DFT results

compound & space group & system & method & remark & result \\
\hline
Pt3Ag2 & I4/mmm & (101) surface, 8.3 Å film & GAM & - & D(E) averaged from about 0.2 eV below to about 0.2 eV above E_F 0.860 states/eV per atom \\
Rh8Ni & I4/mmm & - & HISS & - & D(E) averaged from about 0.2 eV below to about 0.2 eV above E_F 0.948 states/eV per atom \\
Y5CuIn4 & P4/mmm & (110) slab, 9.9 Å thick & vdW-DF2 & - & D(E) averaged from about 0.2 eV below to about 0.2 eV above E_F 0.841 states/eV per atom \\
Fe2Ni7 & P-31m & - & r2SCAN+rVV10 & - & D(E) averaged from about 0.2 eV below to about 0.2 eV above E_F 0.834 states/eV per atom; electron spin polarization in an energy window around E_F -65.17 %; maximum site-projected spin moment 3.011 μ_B \\
TaSe2 & R-3m & sheet, 3 layers & HSE06+D3(BJ) & - & D(E) averaged from about 0.2 eV below to about 0.2 eV above E_F 0.465 states/eV per atom \\
LaSc2Ga4 & Immm & (100) surface, 10.2 Å film & r²SCAN & - & D(E) averaged from about 0.2 eV below to about 0.2 eV above E_F 0.756 states/eV per atom \\
UPdGa & P-62m & (10-10) slab, 11.7 Å thick & GGA-PBEsol & - & D(E) averaged from about 0.2 eV below to about 0.2 eV above E_F 1.987 states/eV per atom; electron spin polarization in an energy window around E_F 68.67 %; maximum site-projected spin moment 2.311 μ_B \\
HgTl & Pm-3m & (110) slab, 8.0 Å thick & LDA (VWN) & - & D(E) averaged from about 0.2 eV below to about 0.2 eV above E_F 0.538 states/eV per atom \\
ScHfTe4 & P2/m & - & HSE06+D3(BJ) & - & D(E) averaged from about 0.2 eV below to about 0.2 eV above E_F 0.306 states/eV per atom \\
Ag2Sn & I4/mmm & (100) slab, 3.6 Å thick & HISS+SOC & doubtful & D(E) averaged from about 0.2 eV below to about 0.2 eV above E_F 0.488 states/eV per atom \\
HfNb2P & Cmcm & - & r²SCAN & - & D(E) averaged from about 0.2 eV below to about 0.2 eV above E_F 0.398 states/eV per atom \\
BaZn2AlGe & I4mm & - & OFR2 & - & D(E) averaged from about 0.2 eV below to about 0.2 eV above E_F 0.327 states/eV per atom \\
SrPdZnGa2 & I-4m2 & (100) slab, 6.6 Å thick & HSE & - & D(E) averaged from about 0.2 eV below to about 0.2 eV above E_F 0.253 states/eV per atom \\
Rh5Pt & P4/mmm & - & GGA-PBEsol & - & D(E) averaged from about 0.2 eV below to about 0.2 eV above E_F 1.403 states/eV per atom \\
Au3Sn4 & - & slab model of the (100) surface, film thickness ~8 Å, plane indexed on the ordered lattice, In replacing the outermost Sn atoms & HSE & - & D(E) averaged from about 0.2 eV below to about 0.2 eV above E_F 0.352 states/eV per atom \\
RhPt3Pd3 & R-3 & (0001) slab, 9.0 Å thick & r²SCAN & - & D(E) averaged from about 0.2 eV below to about 0.2 eV above E_F 1.941 states/eV per atom \\
NbNi3 & R-3m & (0001) slab, 19.2 Å thick & GGA-PBEsol & - & D(E) averaged from about 0.2 eV below to about 0.2 eV above E_F 0.528 states/eV per atom \\
TiW3 & Fm-3m & (110) surface, 8.9 Å film & mBEEF & - & D(E) averaged from about 0.2 eV below to about 0.2 eV above E_F 0.908 states/eV per atom \\
Cr2Fe & Fmmm & (001) slab, 11.9 Å thick & GGA-PBEsol & - & D(E) averaged from about 0.2 eV below to about 0.2 eV above E_F 1.094 states/eV per atom; electron spin polarization in an energy window around E_F 12.88 %; maximum site-projected spin moment 1.898 μ_B \\
CaIrO3 & R-3 & (0001) slab, 14.5 Å thick & GGA-PBEsol & - & D(E) averaged from about 0.2 eV below to about 0.2 eV above E_F 0.542 states/eV per atom; electron spin polarization in an energy window around E_F -58.79 %; maximum site-projected spin moment 0.525 μ_B \\
Sc4RhGa3 & P4/mmm & (110) slab, 7.0 Å thick & r2SCAN+SOC & - & D(E) averaged from about 0.2 eV below to about 0.2 eV above E_F 0.869 states/eV per atom \\
Zr2ZnIn & Pmmm & - & HSE & - & D(E) averaged from about 0.2 eV below to about 0.2 eV above E_F 0.524 states/eV per atom; Fermi velocity averaged over the Fermi surface 5.250 10⁵ m/s \\
Ba2SrZn2Ga2 & R-3m & (11-20) slab, 11.2 Å thick & HSE & - & D(E) averaged from about 0.2 eV below to about 0.2 eV above E_F 0.653 states/eV per atom \\
Ni2AgIn2 & - & (11-20) film, about 9 Å thick, with Pd for the outermost Ag & HSE & doubtful & D(E) averaged from about 0.2 eV below to about 0.2 eV above E_F 0.343 states/eV per atom \\